[r2SCAN+rVV10] 2H-SnS2 (P-3m1): computed band gap Eg of an isolated single layer = 1.95 eV
[r2SCAN+rVV10] Li3SbTe3 (P31m): computed band gap Eg of an isolated single layer = 2.36 eV
[r2SCAN+D3] rhombohedral ZrNBr (R-3m): computed band gap Eg of an isolated single layer = 1.95 eV
[r2SCAN+rVV10] monoclinic BeHCl (P2_1/c): computed band gap Eg of an isolated single layer = 5.97 eV
[r2SCAN+rVV10] triclinic Sn2P2S6 (P-1): computed band gap Eg of an isolated single layer = 2.49 eV
[r2SCAN+rVV10] triclinic MgSiH2F8 (P-1), orbitals: F H Mg Si: computed band gap Eg of an isolated single layer = 9.12 eV
[r2SCAN+D4] trigonal AgI (P-3m1): computed band gap Eg of an isolated single layer = 2.50 eV
[r2SCAN+rVV10] rhombohedral Si2O3ClF (R3m): computed band gap Eg of an isolated single layer = 6.85 eV
[r2SCAN+D4] rhombohedral YOCl (R-3m): computed band gap Eg of an isolated single layer = 4.88 eV
[r2SCAN+D4] HfS2 (P63/mmc): computed band gap Eg of an isolated single layer = 1.38 eV
[vdW-DF-cx] monoclinic Al2O2ClF (P2_1/m): computed band gap Eg of an isolated single layer = 5.96 eV
[r2SCAN+U+rVV10] trigonal PdV2Br6 (P-31m): computed band gap Eg of an isolated single layer = 0.82 eV
[vdW-DF3-opt2] rhombohedral LaHBr (R-3m): computed band gap Eg of an isolated single layer = 0.00 eV
[r2SCAN+rVV10] CdTe (P4/nmm): computed band gap Eg of an isolated single layer = 1.73 eV
[vdW-DF-cx] trigonal MgAl2H8 (P-3m1): computed band gap Eg of an isolated single layer = 4.70 eV
[optB86b-vdW] TlOCl (Pmmn): computed band gap Eg of an isolated single layer = 1.03 eV